Calculated properties

Formula; Symmetry; Case; Theory; Remark; Result
ordered Mg0.5Hg0.5F2; Cmmm; biaxially strained by -1.6% in the (100) plane; DFT (LDA); -; "strain energy per atom 6.294 meV per atom; average of the two in-plane principal stresses (tension taken as positive) -4.300 GPa"
Cs4V2S5; Cm; biaxially strained by -1.6% in the (010) plane; PET-OMat-S (machine-learned potential); -; "strain energy per atom 1.402 meV per atom; average of the two in-plane principal stresses (tension taken as positive) -0.289 GPa"
Zn2SSe; P3m1; -2.4% biaxial strain in the (0001) plane; DFT (PBEsol); -; "strain energy per atom 11.56 meV per atom; average of the two in-plane principal stresses (tension taken as positive) -3.614 GPa"
SnGe2Si3N8; Pm; +2% uniaxial strain along [001]; PBE+D3(BJ); -; "strain energy per atom 3.319 meV per atom; uniaxial stress (tension positive) 4.513 GPa"
Ga2Al2GeO8; C2/m; uniaxial strain ∥ [010]: +0.5%; PET-MAD-S 1.6 (machine-learned potential); -; "strain energy per atom 0.183 meV per atom; uniaxial stress (tension positive) 1.329 GPa"
Cd4Zn2S3Se3; P3m1; +1.5% shear, axes [11-20] and [0001]; PET-OMAD-S+D3(BJ) (machine-learned potential); -; "strain energy per atom 0.281 meV per atom; shear stress 0.246 GPa"
RhIr3O8; Cmmm; +2% biaxial strain in the (001) plane; DFT (LDA); doubtful; strain energy per atom 11.20 meV per atom
NaTiNBr; R3m; biaxially strained by -1% in the (11-20) plane; CHGNet 0.3.0 (machine-learned potential); -; "strain energy per atom 1.071 meV per atom; average of the two in-plane principal stresses (tension taken as positive) -1.091 GPa"